DFT results

## decomposition of surface-bound Cu(CH3C(O)CHC(CH2)O)(acac) to adsorbed copper mono(acetylacetonate) and adsorbed CH3C(O)CHC(CH2)O on the copper (111) surface, acac: acetylacetonate
harmonic transition-state theory on optB88-vdW//rev-vdW-DF2 results
remark: the same calculation in rev-vdW-DF2 missed its lab check on barriers
log10(k_1/s⁻¹), forward step, T = 200 °C: 7.0
log10(k_1/s⁻¹), forward step, T = 300 °C: 7.9
log10(k_1/s⁻¹), forward step, T = 400 °C: 8.5
log10 of the reverse rate constant in s⁻¹ at 300 °C, per site at unit coverages: 10.9

## the reaction Ta(N(CH3)2)N* → Ta(N(CH3)2)* + N* on N-terminated ε-TaN(10-11)
rev-vdW-DF2 results
remark: the saddle has no imaginary mode on a rigid slab
transition-state Ta–N bond length for the bond being broken: 3.51 Å
Bader charge on the adsorbate in the transition state (net): -0.60 e
zero-point energy correction to the forward activation energy: -0.04 eV

## AlN(10-10) with 1 ML NH2 atop surface Al and 1 ML H atop surface N (one per site), band of the antisymmetric C-H stretch of CH3 bonded to N (mixed with the C-H stretch of CH3 bonded to N; the lower in wavenumber of 2 such; 5 modes per cell) at the reacting site after the step N-H* + Hf(NMe2)4 → N-Hf(NMe2)3* + HNMe2, 0.9 nm² cell
rev-vdW-DF2 results
remark: the product may have lower forms
intensity-weighted ⟨ν̃_harm⟩: 2840 1/cm

## zinc-blende InP in F-43m, Cu at an interstitial site (Cu_i), charge +1, no free-carrier scattering, 1e20 defects/cm³
HSE06 (partly with r2SCAN force constants) + T-matrix and Boltzmann transport results
remark: the same calculation in r2SCAN missed its lab check on dopants that give free carriers; the defect's scattering is probably a little low; rough, as it relaxed to another structure than r2SCAN's; that move may be an artifact of one k-point
lattice thermal conductivity at room temperature with defect scattering from force-constant changes only (defect mass neglected): 43.0 W/m-K

## wurtzite Al0.75Sc0.25N alloyed with In at 2.08% of the cation sites, stress-free, one quasi-random Al35Sc12InN48 cell, single domain
r2SCAN results
remark: not checked against measurements
C11: 327 GPa
C12: 143 GPa
C13: 126 GPa
C33: 254 GPa
C44: 103 GPa

## amorphous InGaZnO4 of low density (5.53 g/cm³), O atom (bonded to 3 In; 3.23 Å from the defect) at an O vacancy holding one H (charge +1; as H on metal; the missing O was bonded to 2 In and 1 Ga; nearest metals Ga at 2.0 Å, In at 2.1 Å, In at 2.7 Å, Ga at 3.0 Å and Zn at 3.3 Å)
HSE06 on r2SCAN geometries results
remark: such values missed their lab check; a learned potential made the glass
C_Q(¹⁷O): 3.17 MHz

## clean tungsten (110) surface, methoxo(methyl)bis(methylcyclopentadienyl)hafnium adsorbed on a full inhibitor layer of 3-hexyne (bound by hexyne → C6H9* + ½ H2; 3.4 per nm²), 1.48 nm² cell
optB88-vdW//r2SCAN+rVV10 results
remark: not checked against measurements
non-dissociative adsorption energy (negative if bound): -0.92 eV

## quartz (O2Si) in P3_221, C-B pair (CSi–BSi), charge 0, spin 1/2, about C1 symmetry, nucleus: B with 3 O at 1.36 to 1.37 Å, part of the defect, 3.97 Å from the atom with the most spin
HSE06 results
boron-11 quadrupole coupling constant (QCC): 3.36 MHz
asymmetry parameter of the electric-field-gradient (EFG) tensor: 0.09
net unpaired spin inside the atomic Voronoi polyhedron: 0.000 electrons